First-principles data

Formula  Space group  System  Method  Remark  Work function Φ [eV]
Sr2InSn (110)  Fm-3m  5.6 Å slab  mBEEF  -  2.85
YFeIrSi2  I-4m2  (100) surface, 6.0 Å film  r²SCAN  -  4.26
Ta2Fe3Co  -  (10-10)-oriented film, approximately 12 Å thick, indexed in the ordered unit cell, with Mn on the outermost Fe sites  HSE03  doubtful  4.28
CrP2  C2/m  (100) surface, 14.1 Å film  LDA  -  4.86
Ti6C5 (110)  C2/m  13.1 Å slab  vdW-DF3-opt1  -  2.98
PdNb2Te6  C2/m  2D form, layer number N = 1  HSE06+D3(BJ)  -  4.88
SnGeSe2  -  Br substituting for Se (next to 2 Ge and 1 Sn) in a sheet, 1 in 16  r²SCAN  doubtful: it relaxed to a cell whose proportions differ from the given one's by over 8%  3.93
Pt5Ni4 (110)  I4/mmm  11.3 Å slab  PBEsol  -  5.52
Pt4Au5  I4/mmm  (110) surface, 18.1 Å film  HSE06  -  5.63
Ti2TaBi  -  (110)-oriented film, ≈12 Å thick, Bi → Sb substitution at the outermost Bi sites  LDA  -  4.15
HfAuIn (001)  Cmcm  5.1 Å slab  PBEsol  -  4.01
MnCo5Zn2 (100)  I4/mmm  4.0 Å slab  r²SCAN  -  4.18
MoCuAl4 (101)  P4/mmm  10.1 Å slab  vdW-DF3-opt1  -  4.51
TiTe5  Cmcm  2D form, layer number N = 1  HSE06+D3(BJ)  doubtful  4.32
DyAgSn  P63mc  (10-10) surface, 4.1 Å film  r²SCAN  -  3.97
Ti3V  Cmcm  (110) surface, 10.8 Å film  HSE06  -  3.26
CaMgSbI  -  Bi substitutional on Ca in a sheet, 1-in-8 replacement  LDA  doubtful  4.39
Ag2RhBr6  P-31m  sheet, 1 layer  r2SCAN+D3(BJ)  -  6.49
Zr2AlSi2  -  (100)-oriented film, approximately 8 Å thick, indexed in the ordered unit cell, with In on the outermost Al sites  N12-SX  -  4.07
Mn2Pd3Au6 (001)  C2/m  9.8 Å slab  PBEsol+SOC  -  5.00
Co3PtPd2  C2/m  (100) surface, 21.9 Å film  r2SCAN+rVV10  -  4.68
Ba3Pd2Ge4  -  (110)-oriented film, approximately 8 Å thick, indexed in the ordered unit cell, with Ni on the outermost Pd sites  r²SCAN  -  3.05
CuSn2  -  (001) film, about 12 Å thick  HSE12  -  4.57
La3Pt3Ge  P-1  (010) surface, 10.9 Å film  HSE06  -  2.59
TaRh2Ni (100)  I4/mmm  7.7 Å slab  mBEEF  -  4.61
Y3PSb2 (100)  I4/mmm  6.3 Å slab  r2SCAN+rVV10+SOC  -  3.92
LaRh2SbAs (100)  P4/nmm  8.8 Å slab  r²SCAN  -  4.00
TiVCrMn (110)  P4mm  6.1 Å slab  r²SCAN  doubtful: the cells may be in different spin or electronic states, so their differences needn't come from the stated change  4.72
Sr2Au2Sb (100)  Immm  11.4 Å slab  HSE06  -  3.09
In3BiTe4 (100)  I4/mmm  15.6 Å slab  HISS  -  4.43
ScHfGe4  Amm2  (010) surface, 3.8 Å film  HSE06  doubtful  4.53
Ta4TiC5 (010)  Immm  8.8 Å slab  PBEsol  -  3.63